Calculated properties

Formula  Space group  System  Functional  Bader charge of the Ge atom (defect charge +2) [e]  Bader charge of the Ge atom (defect charge +1) [e]  Bader charge of the Ge atom (defect charge 0) [e]
S3 Se1 Zn4  P-43m, no. 215  Ge-on-Zn substitution (Ge_{Zn}), an ordered alloy  DFT-r2SCAN  1.36  1.01  0.84